Ag2 Bi1 F8 Zn1 (space group P2/m) / HSE06 / calculated VBM–CBM gap 0.5 eV
Ni1 O6 Sn1 Te1 (space group P-31c) / r2SCAN+U / number of electrons in occupied 5s states per Te atom 0.7 / mean energy of the filled tellurium 5s states measured from the valence band edge -10.04 eV / number of electrons in occupied 5p states per Te atom 1.2 / mean energy of the filled tellurium 5p states measured from the valence band edge -5.96 eV / number of electrons in occupied 2p states per O atom 5.1 / mean energy of the filled oxygen 2p states measured from the valence band edge -3.01 eV